| Crystal | Symmetry | Method | ΔHf [eV/atom] |
|---|---|---|---|
| SrSiTeO₆ | P312 | hybrid DFT (HSE06) | -2.17 |
| LiRhSn₄ | I4/mcm | DFT (r2SCAN) | -0.32 |